1. chlorine-terminated Si(001)-2×1 surface, in-plane strain +1.5% (positive = tensile), reaction H2(g) + Cl* → H* + HCl(g) (exchange with a surface group; the two bonds swap partners) at a surface Si atom, lateral cell area of 2.44 nm²: transition-state theory on ωB97M-V//r2SCAN+rVV10 (remark: not checked against measurements) log10 of the rate of crossing the barrier in s⁻¹ (from the gas at 1 Torr, per free site, 400 °C) -10.8, log10 of the rate of crossing the barrier in s⁻¹ (from the gas at 1 Torr, per free site, 600 °C) -7.3, log10 of the rate of crossing the barrier in s⁻¹ (from the gas at 1 Torr, per free site, 800 °C) -5.2, log10 of the rate of crossing the barrier in s⁻¹ (from the gas at 1 Torr, per free site, 1000 °C) -3.6